DFT results

| compound | symmetry | method | result |
|---|---|---|---|
| C7H8O4 | P21/c | r2SCAN+rVV10 shifted to the HSE06 gap | long-wavelength refractive index 1.62; optical permittivity ε_opt 2.62; refractive index n (λ = 589 nm) 1.63; long-wavelength Δn 0.126; birefringence value (Δn) at λ = 589 nm 0.133; V-number 59 |
| Mg₃Sn₅ | P4/mmm, #123 | DFT (r2SCAN) | average Mg Bader charge 1.46 e; average Sn Bader charge -0.88 e |
| AlNSeBr3 | P21/c | r2SCAN+rVV10 shifted to the HSE06 gap | calculated energy difference ΔE (absorption onset minus band gap) 0.06 eV; absorption threshold for vertical transitions at α = 10 μm⁻¹ 2.74 eV; 589 nm absorption coefficient due to k-conserving transitions 0.00 per μm; theoretical maximum power conversion efficiency of a 0.5 μm thick solar cell from direct absorption 8.4 % |
| K2LiZnBr5 | Cmc21 | r2SCAN+rVV10 | electron effective mass along [100] 0.26 mₑ; electron effective mass along c 0.45 mₑ; effective electron mass in the b direction 1.0 mₑ |
| CeNa₂O₆Sr₃ | C2/m, #12 | DFT (r2SCAN) | V/N 15.6 A^3/atom |
| KSeO2Cl | P21/m | hybrid DFT (HSE06) | calculated minimum direct band gap 2.97 eV; calculated band gap with SOC 2.96 eV |
| BaGeIn | P3m1, #156 | DFT (r2SCAN) | In NQCC (absolute value) 3.45 MHz; highest In NQR frequency 0.574 MHz; main component Vzz of the EFG tensor at Ge -1.11 ×10²¹ V/m²; (Vxx − Vyy)/Vzz at the Ge site 0.00; Ge NQCC (absolute value) 5.27 MHz; highest Ge NQR frequency 0.879 MHz |
| Al₃Ca₂Si₄ | Cmc2₁, #36 | DFT (r2SCAN) | width of the energy range where the principal components of Re ε differ in sign 0.00 eV; interband ε2 averaged over 800–2500 nm 51 |
| Y3Sc2In3 | Immm | DFT (r2SCAN) | CIE L* 79; a* (CIELAB colour) 1; CIELAB b* 1; CIELAB chroma C* 1 |
| La₂PSb | R3̄m, #166 | r2SCAN+rVV10 | DOS(EF) (with SOC) 0.10 per eV per atom |
| Cr₄MoW₃ | P4/mmm, #123 | DFT (r2SCAN) | total magnetic moment per atom 0.04 μ_B/atom |
| Al₄Ni₂PdRu | R3̄m, #166 | DFT (r2SCAN) | density of states at the Fermi energy 0.46 per eV per atom |